When tetragonal Zr2Ta3NbN2 (P4mm) is calculated with HSE06, the calculated band gap is 0.00 eV.
When the (11-20) surface of CoNi3Cu4 (R3m) (4.9 Å film) is calculated with PBEsol, the calculated band gap is 0.00 eV.